## t-ZrO2 (101) slab in vacuum (P42/nmc, 5 cation layers), clean surfaces, biaxial strain ε = +3%, indices of the 3.6 × 3.6 × 5.2 Å bulk cell
r2SCAN on r2SCAN+rVV10 geometries results
remark: not checked against measurements; it may have no barrier to the lower form; only metastable
surface energy (mean of both faces, relative to the equally strained crystal): 1.36 J/m²
energy relative to the bulk monoclinic (P21/c) phase without strain: 521.1 meV per cation
magnitude of the difference between its faces' vacuum levels: 0.00 eV

## slab model of the orthorhombic Pca21 HfO2 (001) surface (free-standing, 2 cation layers), polar axis along c, 2 H2O adsorbed on each surface and 1 H⁺ transferred from the positive to the negative surface per 26 Å² cell
r2SCAN+rVV10 results
remark: not checked against measurements
surface energy (mean of both faces, relative to the crystal and free H2O at 0 K): -0.18 J/m²
energy relative to the bulk monoclinic (P21/c) phase and free H2O at 0 K: -101.7 meV per cation
energy of the crystal that it was cut from relative to the bulk monoclinic (P21/c) phase: 44.8 meV per cation

## a free-standing (010) film of 6 cation layers cut from polar orthorhombic (Pca21) Hf0.5Zr0.5O2, polar axis c, Hf and Zr in alternate planes, with 1 H2O taken up on each face per 27 Å² cell
PBEsol on r2SCAN+rVV10 geometries results
remark: the same calculation in r2SCAN+rVV10 missed its lab check
surface energy (mean of both faces, relative to the crystal and free H2O at 0 K): 0.70 J/m²
energy change from the bare film (per H2O taken up, negative if favorable): -1.828 eV

## Ru (ruthenium metal) (space group #194), (0001) face, reconstruction not included
LDA on rescaled PBEsol geometries results
remark: not checked against measurements
surface energy: 3.19 J/m²

## self-supporting (110)-cut sheet of tetragonal anatase (I41/amd) TiO2 made up of 18 layers of cations, without adsorbed species
r2SCAN on r2SCAN+rVV10 geometries results
remark: not checked against measurements
surface energy (mean of both faces): 1.33 J/m²
magnitude of the difference between its faces' vacuum levels: 0.00 eV

## (-201)-oriented freestanding β-Ga2O3 (C2/m) film 8 cation layers thick, pristine surface, indexed using lattice parameters 12.2, 3.0 and 5.8 Å
LDA on r2SCAN+rVV10 geometries results
remark: not checked against measurements
surface energy (mean of both faces): 1.07 J/m²
energy relative to the bulk β (C2/m) phase: 188.0 meV per cation
magnitude of the difference between its faces' vacuum levels: 0.00 eV